Calculated properties

chalcopyrite InCuSe₂, Cu self-interstitial (Cuᵢ)
functional: a hydrogen-like model (on r²SCAN's band mass)
remark: a hydrogen-like estimate
donor ionisation energy (EC − ED): 0.00 eV
energy separation between the deepest defect level and the nearest band edge: 0.00 eV